formula & space group & functional & electronic specific heat coefficient γ [mJ/(mol K²)] \\
\hline
Hf$_3$Ti$_2$NbN$_6$ & C2/m & PBEsol with the coupling to phonons & 20.53 \\